We ran transition-state theory on optB88-vdW//r²SCAN+rVV10 on H2O adsorbed on a full inhibitor layer of 1,3-dimethylimidazol-2-ylidene (bound by IMe → C5H7N2* + ½ H2; 3.4 per nm²) on bare Cu(111) (1.48 nm² cell, gas at 10 Pa) (remark: r2SCAN+rVV10 missed its lab check on layers' densities and losses) and found that its lg θ$_{eq}$ for molecular adsorption at 250 °C, with no reactions considered is -6.6.

When bis(ethylbenzene)molybdenum adsorbed on TiN(111), with a full layer of O in the places of the next N, and H on one O in three (1.62 nm² cell, gas at 10 Pa) is calculated with transition-state theory on rev-vdW-DF2//r²SCAN+rVV10 (remark: not checked against measurements), the lg θ$_{eq}$ for molecular adsorption at 250 °C, with no reactions considered is -4.1.

We ran transition-state theory on optB88-vdW//r²SCAN+rVV10 on bis(acetylacetonato)dicarbonylruthenium adsorbed on amorphous Al$_{2}$O$_{3}$ with 7.2×10¹⁴ OH/cm² (surface cell area 2.22 nm², p = 10 Pa) (remark: not checked against measurements; one patch of a glass that a learned potential made; the slab has a lower form) and found that its lg θ$_{eq}$ for molecular adsorption at 250 °C, with no reactions considered is -1.9.

We ran transition-state theory on HSE06-D3(BJ)//r²SCAN+rVV10 on tricarbonyl(trimethylenemethane)ruthenium adsorbed on a full inhibitor layer of phenol (bound by phenol → C6H5O* + H*; 1.7 per nm²) on amorphous Si$_{3}$N$_{4}$ with 4.3×10¹⁴ cm⁻² NH$_{2}$ and 4.3×10¹⁴ cm⁻² NH (surface cell area 1.16 nm², p = 10 Pa) (remark: not checked against measurements; one patch of a glass that a learned potential made; the slab has a lower form; with estimated vibrations) and found that its lg θ$_{eq}$ for molecular adsorption at 250 °C, with no reactions considered is -6.4.

We ran transition-state theory on r²SCAN+rVV10 on dimethylbis(methylcyclopentadienyl)hafnium adsorbed on a full inhibitor layer of butanethiol (bound by BuSH → C4H9S* + ½ H2; 6.1 per nm²), less one molecule per cell, on bare W(110) (1.48 nm² cell, gas at 10 Pa) (remark: not checked against measurements; the reference layer relaxed to a lower form; with estimated vibrations) and found that its lg θ$_{eq}$ for molecular adsorption at 250 °C, with no reactions considered is -9.1.

We ran transition-state theory on rev-vdW-DF2//r²SCAN+rVV10 on tricarbonyl(trimethylenemethane)ruthenium adsorbed on a full inhibitor layer of aniline (bound by aniline + OH* → C6H6N* + H2O; 2.7 per nm²), less one molecule per cell, on model native oxide of Mo: a-MoO$_{3}$, 4.1 OH nm⁻² (surface cell area 1.46 nm², p = 10 Pa) (remark: not checked against measurements; one patch of a glass that a learned potential made; with estimated vibrations) and found that its lg θ$_{eq}$ for molecular adsorption at 250 °C, with no reactions considered is -6.2.

When HfCl4 adsorbed on a full inhibitor layer of 1-hexyne (bound by BuCCH + OH* → C6H9* + H2O; 5.0 per nm²), less one molecule per cell, on amorphous HfO2 with 6.7 OH per nm² (1.19 nm² cell, gas at 10 Pa) is calculated with transition-state theory on r²SCAN+rVV10 (remark: not checked against measurements; it binds more strongly between the inhibitors; one patch of a glass that a learned potential made; rates may be too high at low temperature; with estimated vibrations), the lg θ$_{eq}$ for molecular adsorption at 250 °C, with no reactions considered is -7.7.

When bis(ethylcyclopentadienyl)ruthenium adsorbed on a full inhibitor layer of 1-octanethiol (bound by OctSH → C8H17S* + ½ H2; 5.7 per nm²), less one molecule per cell, on pristine Ru(0001) (surface cell area 1.57 nm², p = 10 Pa) is calculated with transition-state theory on rev-vdW-DF2//r²SCAN+rVV10 (remark: not checked against measurements; the reference layer relaxed to a lower form; with estimated vibrations), the lg θ$_{eq}$ for molecular adsorption at 250 °C, with no reactions considered is -10.5.